Simulation summary

As on O's site in rutile SnO2 (P42/mnm) (charge +3, As relaxed off the site, like an interstitial beside a vacancy) was studied in DFT-r2SCAN, where its As self-force constant along the softest principal axis equals 18.5 eV/Å², its on-site force constant of As along the intermediate principal axis equals 20.4 eV/Å² and its on-site IFC of As (stiffest axis) equals 21.4 eV/Å².